Relaxed structures from a DFT study of Cd on Si's site at the 90° Shockley partial in Si (Fd-3m)

They can include metastable forms and reference structures, such as a clean host or a free molecule. Learned potentials proposed many of the starting structures, and made any amorphous part.

The defect in the dipole's cell (CdSi575, charge -2), relaxed in r2SCAN:
576
Lattice="18.8433 -18.9121 -0.0004 21.0148 18.9121 -0.0003 0 0 15.3992" pbc="T T T"
Si 16.439 -13.004 0.031
Si 23.079 -12.995 0.044
Si 18.656 -12.213 0.033
Si 25.251 -12.162 0.039
Si 11.926 -9.853 0.025
Si 7.472 -6.654 0.047
Si 9.704 -5.787 0.043
Si 35.308 2.732 0.046
Si 30.719 3.41 0.03
Si 32.938 6.661 0.034
Si 26.253 9.058 0.006
Si 21.785 9.847 -0.002
Si 28.492 9.861 0.029
Si 15.152 12.186 0.008
Si 21.751 12.208 0.031
Si 17.336 12.992 0.032
Si 23.967 12.996 0.043
Si 21.002 -16.155 0.089
Si 16.514 -15.369 0.062
Si 9.695 -3.372 0.065
Si 5.065 -2.748 0.1
Si 37.88 -0.396 0.133
Si 35.58 0.357 0.107
Si 8.645 2.896 0.129
Si 4.334 3.565 0.096
Si 30.699 5.81 0.052
Si 17.235 15.338 0.071
Si 23.869 15.356 0.079
Si 19.405 16.162 0.075
Si 31.758 -2.864 0.152
Si 4.74 -0.392 0.249
Si 2.485 0.401 0.17
Si 9.091 0.619 0.53
Si 31.153 -0.639 0.616
Si 11.359 0.628 1.426
Si 28.979 -0.659 1.565
Si 15.741 -0.398 1.704
Si 26.4 -3.617 1.839
Si 13.148 -3.474 1.826
Si 19.904 -3.543 1.843
Si 28.601 -2.941 1.826
Si 15.448 -2.743 1.827
Si 22.142 -2.737 1.842
Si 22.415 -0.386 1.796
Si 18.001 0.392 1.779
Si 24.678 0.401 1.764
Si 18.284 2.74 1.827
Si 24.974 2.749 1.85
Si 11.774 2.91 1.787
Si 20.521 3.546 1.847
Si 13.989 3.593 1.809
Si 14.052 5.931 1.85
Si 21.939 -9.854 1.922
Si 15.29 -9.844 1.923
Si 28.519 -9.797 1.875
Si 17.522 -9.058 1.916
Si 24.133 -9.05 1.916
Si 30.738 -6.788 1.877
Si 17.559 -6.694 1.879
Si 24.151 -6.71 1.882
Si 13.083 -5.854 1.879
Si 19.792 -5.902 1.877
Si 26.352 -5.947 1.865
Si 27.276 3.48 1.856
Si 20.63 5.905 1.877
Si 27.337 5.863 1.898
Si 16.257 6.704 1.865
Si 22.864 6.697 1.891
Si 9.684 6.799 1.866
Si 16.277 9.049 1.897
Si 22.897 9.061 1.921
Si 11.903 9.809 1.876
Si 18.477 9.847 1.915
Si 25.129 9.846 1.935
Si 18.438 12.198 1.948
Si 17.676 -16.149 1.991
Si 19.876 -15.357 2.001
Si 13.083 -13.027 1.96
Si 19.777 -13.001 1.962
Si 15.309 -12.216 1.953
Si 21.974 -12.206 1.961
Si 10.811 -9.024 1.952
Si 10.825 -6.62 1.957
Si 32.922 -5.993 1.96
Si 6.316 -5.884 1.977
Si 32.862 -3.668 2.021
Si 6.243 -3.513 2.012
Si 34.984 -2.762 2.004
Si 8.465 -2.649 2.025
Si 39.001 0.402 2.039
Si 31.943 2.652 1.99
Si 5.436 2.769 2.031
Si 34.166 3.51 1.982
Si 7.564 3.661 2.04
Si 7.505 5.992 1.971
Si 29.589 6.649 1.961
Si 29.602 9.046 1.962
Si 25.104 12.217 1.964
Si 20.634 13.002 1.957
Si 20.53 15.359 1.99
Si 22.727 16.151 2.006
Si 1.4 -0.401 2.074
Si 34.588 -0.413 2.119
Si 5.808 0.422 2.198
Si 8.086 -0.311 2.387
Si 32.3 0.31 2.358
Si 12.372 -0.305 3.423
Si 28.052 0.291 3.564
Si 14.665 0.403 3.601
Si 12.023 -2.646 3.742
Si 19.088 -0.401 3.708
Si 25.757 -0.4 3.672
Si 21.347 0.402 3.729
Si 14.995 2.746 3.726
Si 10.77 3.758 3.738
Si 18.636 -9.844 3.846
Si 25.225 -9.825 3.846
Si 14.166 -9.051 3.844
Si 20.85 -9.05 3.842
Si 27.421 -9.047 3.804
Si 14.197 -6.669 3.808
Si 20.885 -6.692 3.808
Si 27.426 -6.726 3.793
Si 29.646 -6.047 3.793
Si 16.452 -5.904 3.799
Si 23.098 -5.888 3.804
Si 29.647 -3.741 3.767
Si 16.554 -3.541 3.758
Si 23.203 -3.531 3.775
Si 18.817 -2.753 3.764
Si 25.425 -2.745 3.762
Si 28.402 2.647 3.772
Si 21.613 2.755 3.769
Si 17.218 3.536 3.752
Si 23.876 3.541 3.781
Si 17.322 5.893 3.786
Si 23.972 5.905 3.812
Si 10.777 6.063 3.779
Si 12.997 6.74 3.779
Si 19.538 6.694 3.803
Si 26.227 6.67 3.828
Si 13.001 9.06 3.802
Si 19.57 9.052 3.835
Si 15.202 9.824 3.834
Si 21.784 9.85 3.847
Si 20.999 -16.153 3.934
Si 16.55 -15.353 3.916
Si 16.453 -12.992 3.883
Si 23.079 -12.993 3.893
Si 18.667 -12.204 3.882
Si 25.252 -12.159 3.89
Si 11.927 -9.853 3.874
Si 7.47 -6.648 3.9
Si 9.703 -5.786 3.894
Si 9.694 -3.371 3.915
Si 31.782 -2.879 3.948
Si 5.064 -2.745 3.947
Si 35.356 2.756 3.915
Si 30.736 3.379 3.895
Si 4.333 3.566 3.944
Si 30.713 5.796 3.886
Si 32.947 6.659 3.884
Si 26.254 9.054 3.857
Si 28.489 9.868 3.883
Si 15.174 12.153 3.875
Si 21.75 12.21 3.878
Si 17.344 12.997 3.877
Si 23.966 12.999 3.891
Si 17.247 15.35 3.916
Si 23.868 15.359 3.926
Si 19.423 16.159 3.924
Si 37.964 -0.392 3.979
Si 2.477 0.402 4.008
Si 35.717 0.401 3.995
Si 8.644 2.898 3.978
Si 4.734 -0.39 4.092
Si 31.366 -0.596 4.373
Si 9.088 0.62 4.38
Si 11.356 0.628 5.276
Si 29.138 -0.599 5.425
Si 15.745 -0.398 5.55
Si 18.007 0.393 5.622
Si 24.709 0.392 5.632
Si 11.773 2.909 5.637
Si 28.52 -9.795 5.726
Si 30.737 -6.78 5.729
Si 17.561 -6.692 5.73
Si 24.171 -6.688 5.733
Si 13.084 -5.855 5.728
Si 19.793 -5.9 5.728
Si 26.377 -5.912 5.716
Si 26.45 -3.571 5.694
Si 13.149 -3.474 5.675
Si 19.904 -3.541 5.695
Si 28.671 -2.885 5.682
Si 15.45 -2.743 5.676
Si 22.141 -2.736 5.697
Si 22.436 -0.388 5.65
Si 18.285 2.743 5.675
Si 24.985 2.742 5.7
Si 20.522 3.544 5.693
Si 27.29 3.461 5.715
Si 13.988 3.593 5.658
Si 27.343 5.849 5.748
Si 14.052 5.931 5.698
Si 20.63 5.903 5.724
Si 16.26 6.693 5.718
Si 22.862 6.697 5.737
Si 9.684 6.8 5.716
Si 11.903 9.814 5.726
Si 17.694 -16.142 5.849
Si 13.095 -13.016 5.814
Si 19.785 -12.993 5.814
Si 15.32 -12.209 5.805
Si 21.982 -12.197 5.812
Si 15.295 -9.838 5.774
Si 21.949 -9.842 5.772
Si 17.525 -9.054 5.767
Si 10.813 -9.026 5.801
Si 24.144 -9.033 5.766
Si 10.826 -6.621 5.806
Si 32.924 -5.987 5.798
Si 6.311 -5.875 5.825
Si 34.998 -2.763 5.846
Si 31.974 2.656 5.848
Si 34.188 3.525 5.837
Si 7.505 5.992 5.821
Si 29.598 6.631 5.802
Si 16.285 9.033 5.752
Si 29.606 9.037 5.803
Si 22.895 9.062 5.768
Si 18.479 9.849 5.763
Si 25.126 9.848 5.781
Si 18.443 12.203 5.797
Si 25.102 12.22 5.812
Si 20.64 13.001 5.808
Si 20.538 15.357 5.844
Si 19.89 -15.349 5.854
Si 32.866 -3.659 5.85
Si 6.24 -3.506 5.861
Si 8.463 -2.647 5.875
Si 1.421 -0.398 5.93
Si 39.035 0.411 5.903
Si 5.433 2.769 5.881
Si 7.562 3.661 5.89
Si 22.734 16.152 5.859
Si 34.704 -0.402 5.954
Si 5.801 0.422 6.046
Si 8.081 -0.31 6.236
Si 32.461 0.331 6.156
Si 12.372 -0.305 7.271
Si 14.666 0.403 7.447
Si 25.816 -0.383 7.544
Si 28.171 0.268 7.499
Si 27.433 -6.716 7.645
Si 29.651 -6.026 7.646
Si 16.453 -5.902 7.649
Si 29.673 -3.715 7.634
Si 16.554 -3.54 7.608
Si 23.218 -3.524 7.623
Si 18.815 -2.752 7.614
Si 25.439 -2.724 7.613
Si 12.023 -2.646 7.591
Si 19.087 -0.401 7.553
Si 21.345 0.403 7.571
Si 28.416 2.639 7.64
Si 14.996 2.746 7.575
Si 21.612 2.755 7.615
Si 17.219 3.536 7.604
Si 23.874 3.543 7.624
Si 10.769 3.757 7.588
Si 17.323 5.892 7.642
Si 10.777 6.062 7.628
Si 12.997 6.738 7.627
Si 13.002 9.057 7.648
Si 16.458 -12.988 7.736
Si 23.082 -12.99 7.744
Si 18.672 -12.201 7.734
Si 25.254 -12.155 7.74
Si 11.93 -9.849 7.724
Si 18.64 -9.84 7.697
Si 25.228 -9.82 7.696
Si 14.169 -9.048 7.695
Si 20.854 -9.046 7.692
Si 27.424 -9.038 7.653
Si 14.198 -6.667 7.658
Si 20.89 -6.687 7.657
Si 7.468 -6.644 7.741
Si 23.104 -5.881 7.654
Si 9.703 -5.785 7.741
Si 30.74 3.383 7.742
Si 30.72 5.8 7.732
Si 23.97 5.907 7.657
Si 19.539 6.693 7.651
Si 26.225 6.673 7.67
Si 32.953 6.664 7.737
Si 19.571 9.05 7.683
Si 26.252 9.056 7.701
Si 15.203 9.823 7.678
Si 21.785 9.848 7.698
Si 28.487 9.874 7.719
Si 15.175 12.152 7.713
Si 21.752 12.209 7.731
Si 17.346 12.996 7.726
Si 23.967 12.998 7.742
Si 21.003 -16.151 7.791
Si 16.558 -15.348 7.77
Si 9.693 -3.369 7.764
Si 31.816 -2.864 7.78
Si 5.065 -2.745 7.8
Si 37.991 -0.389 7.838
Si 35.365 2.761 7.775
Si 8.643 2.897 7.828
Si 4.336 3.569 7.797
Si 17.249 15.349 7.766
Si 23.87 15.358 7.78
Si 19.426 16.159 7.774
Si 4.738 -0.39 7.948
Si 2.484 0.404 7.87
Si 35.756 0.409 7.864
Si 31.421 -0.564 8.069
Si 9.086 0.619 8.23
Si 11.356 0.627 9.125
Si 15.743 -0.397 9.398
Si 26.443 -3.572 9.544
Si 13.148 -3.473 9.524
Si 19.907 -3.54 9.543
Si 15.448 -2.742 9.524
Si 22.145 -2.735 9.544
Si 29.203 -0.614 9.457
Si 22.424 -0.386 9.495
Si 18.004 0.392 9.468
Si 24.686 0.402 9.464
Si 18.286 2.741 9.525
Si 24.975 2.749 9.546
Si 11.773 2.909 9.486
Si 20.523 3.546 9.542
Si 13.989 3.593 9.507
Si 14.052 5.932 9.547
Si 15.297 -9.835 9.624
Si 21.947 -9.844 9.622
Si 28.52 -9.796 9.574
Si 17.527 -9.052 9.617
Si 10.811 -9.02 9.649
Si 24.142 -9.035 9.616
Si 30.739 -6.787 9.573
Si 17.562 -6.69 9.579
Si 24.168 -6.691 9.583
Si 32.929 -6.003 9.641
Si 13.083 -5.852 9.577
Si 19.795 -5.899 9.577
Si 26.371 -5.913 9.567
Si 28.66 -2.894 9.555
Si 27.273 3.479 9.554
Si 20.631 5.905 9.574
Si 27.337 5.862 9.59
Si 16.257 6.703 9.571
Si 22.864 6.697 9.586
Si 29.584 6.664 9.628
Si 9.684 6.8 9.565
Si 16.278 9.048 9.608
Si 22.897 9.06 9.619
Si 29.6 9.056 9.638
Si 11.904 9.809 9.571
Si 18.478 9.844 9.611
Si 25.129 9.846 9.631
Si 18.442 12.194 9.645
Si 17.689 -16.144 9.708
Si 19.885 -15.351 9.709
Si 13.098 -13.01 9.668
Si 19.784 -12.994 9.666
Si 15.322 -12.205 9.657
Si 21.981 -12.198 9.663
Si 10.825 -6.618 9.654
Si 6.315 -5.883 9.676
Si 32.878 -3.683 9.674
Si 6.241 -3.511 9.714
Si 34.998 -2.767 9.696
Si 8.463 -2.648 9.726
Si 31.972 2.694 9.693
Si 5.434 2.769 9.733
Si 34.193 3.532 9.696
Si 7.563 3.66 9.741
Si 7.505 5.992 9.671
Si 25.104 12.218 9.663
Si 20.637 13 9.66
Si 20.534 15.357 9.698
Si 22.731 16.151 9.711
Si 1.42 -0.399 9.789
Si 34.719 -0.403 9.805
Si 39.034 0.408 9.775
Si 5.802 0.422 9.902
Si 32.501 0.379 9.887
Si 8.082 -0.311 10.088
Si 12.373 -0.305 11.121
Si 30.991 -0.699 11.302
Si 27.973 0.304 11.304
Si 14.667 0.403 11.297
Si 12.024 -2.646 11.441
Si 19.078 -0.401 11.401
Si 25.698 -0.381 11.414
Si 21.33 0.405 11.416
Si 14.996 2.747 11.424
Si 10.771 3.758 11.437
Si 18.636 -9.845 11.547
Si 25.221 -9.83 11.545
Si 27.415 -9.055 11.502
Si 14.166 -9.046 11.544
Si 20.851 -9.05 11.542
Si 14.197 -6.667 11.506
Si 20.886 -6.691 11.507
Si 27.417 -6.738 11.491
Si 29.637 -6.084 11.5
Si 16.451 -5.902 11.498
Si 23.099 -5.886 11.504
Si 29.659 -3.79 11.472
Si 16.552 -3.54 11.456
Si 23.208 -3.531 11.476
Si 18.813 -2.753 11.461
Si 25.426 -2.733 11.466
Si 28.372 2.66 11.482
Si 21.608 2.756 11.465
Si 17.219 3.536 11.452
Si 23.87 3.544 11.475
Si 30.692 5.836 11.548
Si 17.323 5.893 11.49
Si 23.971 5.907 11.508
Si 10.778 6.063 11.477
Si 12.998 6.739 11.477
Si 19.539 6.695 11.503
Si 26.226 6.674 11.522
Si 13 9.059 11.498
Si 19.57 9.053 11.536
Si 15.194 9.842 11.539
Si 21.785 9.848 11.547
Si 21 -16.155 11.643
Si 16.535 -15.359 11.625
Si 16.449 -12.995 11.589
Si 23.078 -12.995 11.595
Si 18.664 -12.206 11.585
Si 25.25 -12.162 11.59
Si 11.926 -9.848 11.572
Si 7.471 -6.653 11.596
Si 9.703 -5.787 11.593
Si 9.694 -3.371 11.614
Si 31.777 -2.894 11.564
Si 35.34 2.739 11.641
Si 30.696 3.449 11.562
Si 4.333 3.565 11.648
Si 32.94 6.668 11.583
Si 26.253 9.055 11.553
Si 28.491 9.862 11.576
Si 15.158 12.179 11.584
Si 21.751 12.209 11.582
Si 17.343 12.984 11.571
Si 23.966 12.997 11.593
Si 17.247 15.327 11.61
Si 23.867 15.358 11.631
Si 19.416 16.158 11.627
Si 5.064 -2.747 11.651
Si 37.956 -0.393 11.697
Si 2.478 0.4 11.729
Si 8.645 2.897 11.678
Si 4.735 -0.392 11.803
Si 35.704 0.377 11.762
Si 9.09 0.619 12.079
Si 11.359 0.628 12.975
Si 29.155 -0.563 13.139
Si 15.743 -0.397 13.249
Si 18.004 0.392 13.321
Si 24.616 0.408 13.33
Si 11.774 2.91 13.336
Si 28.518 -9.8 13.424
Si 30.736 -6.8 13.43
Si 17.558 -6.693 13.429
Si 24.173 -6.686 13.432
Si 13.083 -5.854 13.428
Si 19.789 -5.902 13.426
Si 26.38 -5.907 13.415
Si 26.468 -3.562 13.387
Si 13.148 -3.474 13.375
Si 19.897 -3.544 13.392
Si 28.697 -2.871 13.374
Si 15.449 -2.743 13.375
Si 22.13 -2.738 13.392
Si 22.375 -0.385 13.354
Si 18.285 2.741 13.375
Si 24.964 2.751 13.402
Si 20.521 3.545 13.393
Si 27.267 3.485 13.412
Si 13.99 3.594 13.357
Si 14.052 5.932 13.398
Si 20.631 5.905 13.425
Si 27.334 5.865 13.449
Si 16.258 6.701 13.419
Si 22.864 6.697 13.437
Si 9.683 6.797 13.415
Si 11.905 9.8 13.427
Si 13.085 -13.02 13.51
Si 19.781 -12.997 13.515
Si 15.307 -12.205 13.504
Si 21.978 -12.199 13.513
Si 15.293 -9.837 13.473
Si 21.947 -9.843 13.472
Si 17.522 -9.054 13.466
Si 10.811 -9.026 13.501
Si 24.143 -9.033 13.466
Si 10.825 -6.621 13.506
Si 6.316 -5.884 13.526
Si 32.889 -5.925 13.496
Si 35.009 -2.788 13.538
Si 31.865 2.761 13.483
Si 34.116 3.524 13.525
Si 7.505 5.99 13.52
Si 29.594 6.632 13.499
Si 16.278 9.045 13.454
Si 29.604 9.034 13.502
Si 22.897 9.061 13.469
Si 18.476 9.85 13.465
Si 25.129 9.846 13.482
Si 18.437 12.203 13.5
Si 25.104 12.217 13.513
Si 20.635 13 13.511
Si 20.527 15.356 13.548
Si 17.683 -16.15 13.554
Si 19.88 -15.354 13.558
Si 32.83 -3.571 13.558
Si 6.243 -3.513 13.563
Si 8.465 -2.649 13.575
Si 34.506 -0.498 13.589
Si 1.403 -0.402 13.646
Si 39.006 0.4 13.629
Si 5.435 2.767 13.582
Si 7.564 3.659 13.59
Si 22.726 16.149 13.562
Cd 31.974 0.246 13.752
Si 5.807 0.421 13.75
Si 8.086 -0.311 13.937
Si 12.374 -0.305 14.972
Si 28.019 0.307 15.085
Si 14.668 0.403 15.149
Si 25.726 -0.396 15.208
Si 27.421 -6.735 15.342
Si 29.639 -6.06 15.343
Si 16.45 -5.904 15.349
Si 29.648 -3.758 15.328
Si 16.551 -3.541 15.308
Si 23.203 -3.535 15.316
Si 18.812 -2.754 15.314
Si 25.424 -2.744 15.302
Si 12.024 -2.646 15.291
Si 19.07 -0.402 15.261
Si 21.318 0.407 15.282
Si 14.996 2.747 15.275
Si 28.397 2.657 15.327
Si 21.605 2.758 15.319
Si 17.219 3.535 15.303
Si 23.867 3.548 15.329
Si 10.771 3.758 15.287
Si 17.323 5.892 15.339
Si 10.778 6.063 15.328
Si 12.998 6.736 15.329
Si 18.631 -9.85 15.395
Si 25.222 -9.829 15.394
Si 20.846 -9.055 15.391
Si 27.418 -9.053 15.351
Si 14.164 -9.05 15.394
Si 14.196 -6.669 15.358
Si 20.881 -6.695 15.355
Si 23.095 -5.891 15.351
Si 23.969 5.91 15.361
Si 19.539 6.694 15.353
Si 26.224 6.678 15.376
Si 13.001 9.055 15.352
Si 19.57 9.052 15.385
Si 15.192 9.847 15.376
